First-principles data

MgZn3O4 (P-4m2), +4.5% uniaxial strain along [110], other dimensions held | rigid-ion Morse (force field) | softest optical mode frequency at q = 0 (negative if unstable): 115.0 1/cm